crystal	symmetry	case	theory	net spin magnetisation per cell [μB]	maximum site-projected spin moment [μB]
Br4Os	Cmmm, orthorhombic	Fe-on-Os substitution, 1 of 6 replaced	DFT (LDA)	1.996	3.137